Simulation summary

Task: estimate the r²SCAN result for a (010)-oriented slab of Sn₂CuAu (~11 Å slab cut parallel to {0001} of the hexagonal parent structure, with Si occupying the outermost Sn sites).
Answer: WF 4.80 eV